DFT results

| Formula | System | Functional | Remark | Theoretical electronic band gap [eV] |
|---|---|---|---|---|
| SrTiO<sub>3</sub> (perovskite, 8 f.u.) with Er-for-Ti substitution (×2) and O vacancy (×1) | lowest arrangement found, stress-free, space group P1 | r2SCAN+rVV10 | not checked against measurements; 4f levels left out | 3.31 |